First-principles data

parallel bilayer of CdBr2 on InSe in AbbA AbC stacking, sites lettered from the bottom, anions in capitals, strained to a common lattice; r2SCAN+rVV10 (remark: not checked against measurements); ΔE$_{stack}$ (reference: AbbA BcA): 70.47 meV per unit cell; vertical distance between the nearest atomic planes of adjacent layers: 3.876 Å; Δφ (electrostatic potential in vacuum, above minus below): 19.3 mV
a parallel bilayer of ZrS2 on GaSe in AbbA CaB stacking, sites lettered from the bottom, anions in capitals, strained to a common lattice; r2SCAN+rVV10 (remark: not checked against measurements); ΔE$_{stack}$ (reference: AbbA BcA): 12.96 meV per unit cell; vertical distance between the nearest atomic planes of adjacent layers: 3.224 Å; Δφ (electrostatic potential in vacuum, above minus below): -5.2 mV; in-plane rigid-layer mode frequency: 12.7 cm^-1; interlayer breathing frequency ω$_{LB}$ in the rigid-layer model: 30.3 cm^-1; electron transfer between the layers (positive when the upper layer gains electrons): 0.38 ×10¹² cm⁻²
untwisted (0°) bilayer of PtS$_2$ atop GaS with the bottom-to-top stacking sequence AbbA CaB, sites lettered from the bottom, anions in capitals, strained to a common lattice; r2SCAN+rVV10 (remark: not checked against measurements); ΔE$_{stack}$ (reference: AbbA BcA): 1.83 meV per unit cell; vertical distance between the nearest atomic planes of adjacent layers: 3.084 Å; Δφ (electrostatic potential in vacuum, above minus below): -91.3 mV; in-plane rigid-layer mode frequency: 16.8 cm^-1; interlayer breathing frequency ω$_{LB}$ in the rigid-layer model: 29.6 cm^-1; electron transfer between the layers (positive when the upper layer gains electrons): 2.33 ×10¹² cm⁻²
parallel bilayer of ZrSe2 on GaSe midway between AbbA BcA and AbbA CaB stacking, sites lettered from the bottom, anions in capitals, strained to a common lattice; rev-vdW-DF2 (remark: not checked against measurements; sensitive to the choice of valence shells); ΔE$_{stack}$ (reference: AbbA BcA): 21.76 meV per unit cell; vertical distance between the nearest atomic planes of adjacent layers: 3.224 Å
parallel bilayer of SnSe2 on GaSe in AbbA AbC stacking, sites lettered from the bottom, anions in capitals, strained to a common lattice; rev-vdW-DF2 (remark: not checked against measurements; sensitive to the choice of valence shells); ΔE$_{stack}$ (reference: AbbA BcA): 74.49 meV per unit cell; vertical distance between the nearest atomic planes of adjacent layers: 3.803 Å
a parallel bilayer of HfS2 on GaS in AbbA AbC stacking, sites lettered from the bottom, anions in capitals, strained to a common lattice; optB86b-vdW (remark: not checked against measurements; sensitive to the choice of valence shells); ΔE$_{stack}$ (reference: AbbA BcA): 67.70 meV per unit cell; vertical distance between the nearest atomic planes of adjacent layers: 3.593 Å
untwisted (0°) bilayer of PtSe$_2$ atop GaSe with the bottom-to-top stacking sequence AbbA CaB, sites lettered from the bottom, anions in capitals, strained to a common lattice; r2SCAN+rVV10 (remark: not checked against measurements); ΔE$_{stack}$ (reference: AbbA BcA): -2.55 meV per unit cell; vertical distance between the nearest atomic planes of adjacent layers: 3.179 Å; Δφ (electrostatic potential in vacuum, above minus below): -106.7 mV; in-plane rigid-layer mode frequency: 14.1 cm^-1; interlayer breathing frequency ω$_{LB}$ in the rigid-layer model: 24.6 cm^-1; electron transfer between the layers (positive when the upper layer gains electrons): 2.86 ×10¹² cm⁻²
parallel bilayer of SnS2 on GaSe in AbbA AbC stacking, sites lettered from the bottom, anions in capitals, strained to a common lattice; r2SCAN+rVV10 (remark: not checked against measurements); ΔE$_{stack}$ (reference: AbbA BcA): 71.91 meV per unit cell; vertical distance between the nearest atomic planes of adjacent layers: 3.865 Å; Δφ (electrostatic potential in vacuum, above minus below): -14.8 mV
parallel bilayer of SnS2 on GaS midway between AbbA BcA and AbbA CaB stacking, sites lettered from the bottom, anions in capitals, strained to a common lattice; HSE06-D3(BJ) on r2SCAN+rVV10 geometries (remark: not checked against measurements; sensitive to the layer spacing, which this method didn't relax); ΔE$_{stack}$ (reference: AbbA BcA): 20.91 meV per unit cell
untwisted (0°) bilayer of HfSe$_2$ atop GaSe with the bottom-to-top stacking sequence AbbA CaB, sites lettered from the bottom, anions in capitals, strained to a common lattice; r2SCAN+rVV10 (remark: not checked against measurements); ΔE$_{stack}$ (reference: AbbA BcA): 12.13 meV per unit cell; vertical distance between the nearest atomic planes of adjacent layers: 3.282 Å; Δφ (electrostatic potential in vacuum, above minus below): 29.1 mV; in-plane rigid-layer mode frequency: 10.7 cm^-1; interlayer breathing frequency ω$_{LB}$ in the rigid-layer model: 24.7 cm^-1; electron transfer between the layers (positive when the upper layer gains electrons): -0.87 ×10¹² cm⁻²